PBEsol on r²SCAN geometries predicts that Ir_Pd substitutional defect in amorphous Pd$_{80}$Si$_{20}$ (average over sites) (remark: not checked against measurements; a learned potential made the glass; some hops don't start from their lowest state; some hops differ from the host atom's; sites were chosen for an easy hop of the host's atom) has an energy gained on bringing a Pd vacancy from far away to a neighbouring site of -0.13 eV.
DFT (r2SCAN) predicts that one F atom replacing one O atom in amorphous In-Ga-Zn oxide (In:Ga:Zn atomic ratio 1:2:1) (on the oxygen site formerly bound to gallium at 1.88 Å, zinc at 2.03 and 2.12 Å and indium at 2.32 Å, Fermi energy at the conduction band edge, with respect to ½F$_2$ and ½O$_2$) (remark: a learned potential made the glass; not checked against measurements; one site in one model; in a larger cell the conduction band may take its electrons; includes a lasting rearrangement of the glass) has a formation energy in charge state -1 of 0.58 eV.